Within EAM (force field), titanium aluminide in P-6m2, hexagonal (-1% (0001) biaxial strain) (remark: without LO-TO splitting) is found to have an ω_max(Γ) of 413 1/cm.